At the TPSS level, Ba₂Al₃Ag in R-3m (remark: doubtful: it includes the strain energy of another functional's geometry) shows a formation energy from the elements of -0.19 eV per atom.
According to LDA, ordered Mg₀.₅Hg₀.₅SnTe₂ in P2/m has an electronic DOS in a window of about ±0.2 eV centered on the Fermi energy of 0.309 states/eV per atom.
At the LDA level, ZrV2C2 in R-3m shows a computed band gap Eg of 0.00 eV.
According to MACE-MPA-0 (machine-learned potential), spinel CdIn2O4 in Fd-3m (-2.4% biaxial strain in the (111) plane) has a lowest ω_opt(Γ) (< 0 if imaginary) of 69.87 cm⁻¹.
According to rVV10, Re₃SnS₆Se₂ in P3m1 has a C33 of 55.84 GPa, a C44 of 8.69 GPa and a Poisson's ratio νH in the Hill approximation of 0.377.
At the GGA-PBEsol level, ordered InP₀.₂₅Sb₀.₇₅ in R3m shows an electronic DOS in a window of about ±0.2 eV centered on the Fermi energy of 0.051 states/eV per atom.
According to r²SCAN, BeHg₄SSe₄ in R3m (remark: without LO-TO splitting) has a highest optical phonon frequency at Γ of 525 cm⁻¹.
At the optPBE-vdW level, LaYGa₂ in Amm2 shows a formation energy from the elements of -0.63 eV per atom.
At the MACE-MPA-0 (machine-learned potential) level, Ni2Al in Cmc21 shows a lowest ω_opt(Γ) (< 0 if imaginary) of 87.51 cm⁻¹.
At the r²SCAN level, Fe5Ge in P-3m1 shows an electronic DOS in a window of about ±0.2 eV centered on the Fermi energy of 0.575 states/eV per atom, a spin polarization near EF of -43.84 % and a highest spin moment of any atom of 2.808 Bohr magnetons.
According to GGA-PBEsol, Ag₃Ga in Pm-3m (biaxial ε∥ = +0.8%, (111) plane) has an electronic DOS in a window of about ±0.2 eV centered on the Fermi energy of 0.312 states/eV per atom, a mean magnitude of the group velocity on the Fermi surface of 11.36 10⁵ m/s, a total energy per atom referenced to zero strain of 1.234 meV atom⁻¹ and an average in-plane stress (σxx + σyy)/2 (tensile > 0) of 1.329 GPa.
According to PBEsol on HSE06 bands+SOC, GaAl₂N₃ in Immm (biaxial ε∥ = +1.5%, (010) plane) has a spherically averaged electron mobility μn (300 K) of 444.3 cm² V⁻¹ s⁻¹, an average electron mobility in the strained plane at 300 K of 480.4 cm² V⁻¹ s⁻¹ and an out-of-plane electron mobility at 300 K under in-plane strain of 372.1 cm² V⁻¹ s⁻¹.
At the LDA (VWN) level, Mg2Y6Ga3Si in I4mm (-2.4% biaxial strain in the (001) plane) shows a computed band gap Eg of 0.00 eV.
At the HISS+SOC level, In₄Al₃Sb₄As₃ in R3m (remark: doubtful: the gap is so narrow that the bands may be crossed or inverted) shows a computed band gap Eg of 0.14 eV.
According to HSE, Mo₂InSn₃ in Fmm2 (remark: without LO-TO splitting) has a highest optical phonon frequency at Γ of 231 cm⁻¹.
At the CAM-B3LYP level, ordered YAgTe₀.₅S₀.₅Se in Cm shows a computed band gap Eg of 4.22 eV.